| Compound | Space group | System | Functional | Remark | Substitution energy E<sub>sub</sub> [eV] |
|---|---|---|---|---|---|
| CaZrSi2O7 | C2 | Ge substituting for Si, 1 in 6 | r2SCAN+D3(BJ)-ATM | doubtful: the cell isn't fully relaxed | 3.76 |